Compound	Space group	Method	Plasma frequency ωp [eV]	Root-mean-square Fermi velocity [×10⁵ m/s]	ρ0λ product [×10⁻¹⁶ Ω m²]	Smallest intraband plasma frequency [eV]	ωp,max [eV]	ρλ product along the best axis [×10⁻¹⁶ Ω m²]
SrPb2OsO6	P21/c	r²SCAN	1.20	1.89	69.9	1.02	1.35	59.5
Ti6PtAs2	P-62m	r²SCAN	3.14	2.88	15.1	2.08	4.57	7.30